Simulation summary

When an extra Ga atom in amorphous Ir45Ta55 (relaxed from the largest voids, mean over sites) is calculated with PBEsol on r²SCAN geometries (remark: the same calculation in r2SCAN missed its lab check; a learned potential made the glass; single hops understate the barrier to diffusion), the barrier of the easiest single hop is 1.41 eV.

We ran r²SCAN+rVV10 on rev-vdW-DF2 geometries on an ordered monolayer of the thiol C12H23F3S (R-SH → RS* + ½ H2, R = 12,12,12-trifluorododecyl) on clean Pt(111) single-crystal surface (molecular coverage 4.28 nm⁻², 2 per periodic cell) (remark: not checked against measurements) and found that its reaction energy per molecule (from the uncoated surface and the gas, negative if favourable) is -2.73 eV and its work function of the uncoated surface is 5.84 eV.